Computed values

With rev-vdW-DF2, we obtain for RuO₄ adsorbed on Ru(0001) already carrying 11.8 H adatoms per square nanometre (supercell area of 1.02 nm²) (remark: it may split as it lands) a nearest-neighbour distance from adsorbate Ru to surface Ru of 2.84 Å, a shortest O–Ru bond length between adsorbate and surface of 2.14 Å and a maximum Ru-O bond length within the adsorbate of 1.95 Å.